Simulation summary

Y2Zn3Sn3 (space group Pmmm) was studied in r²SCAN, where its absorption of a small sphere in water (400 to 700 nm) equals 13 μm²/μm³ and its absorption of a small sphere in water (700 to 1350 nm) equals 3.9 μm²/μm³.
Within r2SCAN+U+rVV10, VBr2Cl (space group Cmcm) is found to have a mean field temperature of 145 K, a Curie Weiss temperature of -60 K, a magnon bandwidth of 48 meV, a fastest magnon speed of 20 km/s and a slowest magnon speed of 0.36 km/s.
Within r2SCAN shifted to the HSE06 gap, cubic K₄AgCu₃F₁₂ (space group No. 229) is found to have a refractive index at long wavelengths of 4.06, an electronic permittivity of 16.5, an onset of direct absorption at 1 per μm of 0.25 eV, a computed onset above band gap of 0.19 eV, an onset of direct absorption at 10 per μm of 0.40 eV and an efficiency of an ideal solar cell 0.5 μm thick by direct absorption of 0.1 %.
Within r2SCAN+rVV10, orthorhombic CsBiHg₂S₄ (space group No. 23) is found to have a hole mass (along a) of 2.4 m_e, a hole mass (along c) of 3.7 m_e and a hole mass (along b) of 4.8 m_e.
Within r2SCAN+U shifted to the HSE06 gap, Ra2CrTaO6 (space group Fm-3m) is found to have a refractive index at long wavelengths of 2.15, an electronic permittivity of 4.60, a refractive index at 589 nm of 2.20, a Abbe number of 32, an onset of direct absorption at 1 per μm of 4.51 eV and a computed onset above band gap of 0.39 eV.
SrMgAg2Au4 (space group R-3m) was studied in r²SCAN, where its width of hyperbolic range equals 0.00 eV and its mean interband ε2 from 800 to 2500 nm equals 39.
orthorhombic NdDyS₃ (space group No. 62) was studied in HSE (remark: 4f levels left out), where its computed band gap equals 1.50 eV.
rhombohedral NaLaIn₂Br₆ (space group No. 146) was studied in r2SCAN+SOC, where its valence spin splitting equals 6 meV and its conduction spin splitting equals 22 meV.
monoclinic BiIn₂AlSe₆ (space group No. 15) was studied in r2SCAN+rVV10, where its energy above hull equals 71 meV/atom, its cohesive energy equals 3.41 eV/atom, its density equals 5.38 g/cm³ and its formation energy with spin-orbit coupling equals -0.601 eV/atom.
monoclinic RbCuPuCl₅ (space group No. 15) was studied in r2SCAN+U, where its field gradient Vzz (Rb) equals 4.91 ×10²¹ V/m², its field gradient's asymmetry (Rb) equals 0.11, its quadrupole coupling size (Rb) equals 15.9 MHz, its highest NQR line (Rb) equals 7.95 MHz, its field gradient Vzz (Cu) equals -0.85 ×10²¹ V/m² and its field gradient's asymmetry (Cu) equals 0.45.
Within r2SCAN+U shifted to the HSE06 gap, monoclinic Fe₄(PO₄)₃(OH)₃ (space group No. 15) is found to have an onset of direct absorption at 1 per μm of 3.74 eV, a computed onset above band gap of 0.06 eV, an onset of direct absorption at 10 per μm of 3.97 eV, a direct absorption at 589 nm of 0.00 per μm and an efficiency of an ideal solar cell 0.5 μm thick by direct absorption of 0.4 %.
Within r2SCAN+U, Na2SrCoO4 (space group I-4) is found to have a volume of 13.3 Å³/atom.